Sc2RuZn4 [P4/nmm], Zr substituting for Sc (10-fold site), 1 in 8 | rVV10 | DOS near E_F (about ±0.4 eV) 0.340 states/eV per atom
CdI2-type ZrTe2, Ba_Zr center, 1 of 9 replaced | rev-vdW-DF2 | DOS near E_F (about ±0.4 eV) 0.355 states/eV per atom
PtAu2 [I4/mmm] | optB86b-vdW | DOS near E_F (about ±0.4 eV) 0.492 states/eV per atom
Y3Fe4Ga4 [I-42m] | SCAN+rVV10 | DOS near E_F (about ±0.4 eV) 0.715 states/eV per atom | spin polarization near E_F -8.27 % | maximum local spin moment 2.280 μB
HfPtPd2Te8 [P3m1], V_Te (q = 0) center (site 1 of 8), 36 atoms per supercell | DFT-r2SCAN | DOS near E_F (about ±0.4 eV) 0.379 states/eV per atom
B2 PdCu [Pm-3m], Hf_Cu center, 1 of 16 replaced | rMS-RPBEl | DOS near E_F (about ±0.4 eV) 0.554 states/eV per atom
Ni6InSn [P-6m2] | OFR2 | DOS near E_F (about ±0.4 eV) 1.113 states/eV per atom
Sr2PdNi3As4 [P-4m2], As_i (q = 0) center, 30 atoms per supercell | HISS | DOS near E_F (about ±0.4 eV) 0.330 states/eV per atom
La3AgAl3Ge2 [P31m] | HSE03 | DOS near E_F (about ±0.4 eV) 0.383 states/eV per atom
Mg3Y3PtGa2 [P31m] | r2SCAN+SOC | DOS near E_F (about ±0.4 eV) 0.669 states/eV per atom
HfAgZn14 [Amm2] | mTASK | DOS near E_F (about ±0.4 eV) 0.255 states/eV per atom
PdAl [P213], Cu_Al center, 1 of 16 replaced | r2SCAN+rVV10 | DOS near E_F (about ±0.4 eV) 0.320 states/eV per atom
Hf4NbC2N3 [I4mm], V_C (q = 0) center (next to 2 Hf and 4 Nb), 50 atoms per supercell | MS-B86bl | DOS near E_F (about ±0.4 eV) 0.293 states/eV per atom
Zr3Hf2TiGeSi2 [Amm2] | DFT-r2SCAN | DOS near E_F (about ±0.4 eV) 0.590 states/eV per atom | mixing enthalpy with respect to P-62m Zr3Ti3GeSi2 and P-62m Zr3Hf3GeSi2 5.304 meV/atom
BaSrPd2Ga2 [P-3m1] | DFT (LDA) | DOS near E_F (about ±0.4 eV) 0.717 states/eV per atom
tetragonal Cu3AsS4, P_As center, 1 of 4 replaced | r2SCAN+rVV10 (remark: doubtful: the average over energy may be far from the value at the Fermi level itself, and can even change the other way) | DOS near E_F (about ±0.4 eV) 0.143 states/eV per atom
Mg5LaY2 [I4/mmm], B_i (q = 0) center, 40 atoms per supercell | rMS-RPBEl | DOS near E_F (about ±0.4 eV) 0.696 states/eV per atom
ordered ScSe0.2S0.8 [R-3m], Cl_Se center, 1 of 4 replaced | r2SCAN+SOC | DOS near E_F (about ±0.4 eV) 0.533 states/eV per atom
Ti2AlC [R-3m], V_Ti (q = 0) center, 28 atoms per supercell | DFT-r2SCAN | DOS near E_F (about ±0.4 eV) 0.480 states/eV per atom
MnCoPd3Ni3 [P4mm], Zn_Ni center (next to 2 Co, 2 Mn, 6 Ni and 2 Pd), 1 of 12 replaced | AM05 | DOS near E_F (about ±0.4 eV) 1.180 states/eV per atom | spin polarization near E_F -49.96 % | net μ_spin per cell 32.34 μB | maximum local spin moment 3.513 μB
Rh3Cu3S8 [R-3m] | DFT-PBEsol | DOS near E_F (about ±0.4 eV) 0.634 states/eV per atom
Zr3Ti3NbN7 [Cm], O_N center (site 1 of 7), 1 of 21 replaced | DFT-PBEsol | DOS near E_F (about ±0.4 eV) 0.386 states/eV per atom
Ni6In2BiSb [P-6m2] | r2SCAN+SOC | DOS near E_F (about ±0.4 eV) 0.583 states/eV per atom
CaPdRhGeP [C2] | DFT-PBEsol | DOS near E_F (about ±0.4 eV) 0.576 states/eV per atom | mixing enthalpy with respect to I4mm CaRh2GeP and I4mm CaPd2GeP 36.44 meV/atom